Calculated properties

formula, space group, functional, remark, result
Zr10Al7, P-31m, PET-OMat-S (machine-learned potential), without LO-TO splitting, highest-frequency Γ mode without LO–TO splitting 296 1/cm
ordered ZrSe0.75S0.25, Pm-3m, rev-vdW-DF2, -, formation energy -1.17 eV per atom
YScAuGa, P-43m, TPSS, doubtful: it includes the strain energy of another functional's geometry, formation energy -0.71 eV per atom
Zr2VRu3Si3, Amm2, optB88-vdW, -, magnetization M 0.10 μB/atom